Calculated properties

Compound, Space group, System, Method, Result
K8CoCuP4, P2/m, -, DFT-PBEsol, calculated bandgap 0.00 eV
alpha-calcium fluoride, -, "(311) slab, 8.2 Å film", DFT-PBEsol, EA 1.42 eV
RuO2, C2/m, "Cl substituting for O (site 1 of 3), 1 in 24", SevenNet-l3i5 (machine-learned potential), substitution energy E_sub 1.66 eV
Cu3Au-type TiPt₃, -, "point defect Ru_Ti, 1 in 8", MACE-MPA-0 (machine-learned potential), substitution energy E_sub 4.01 eV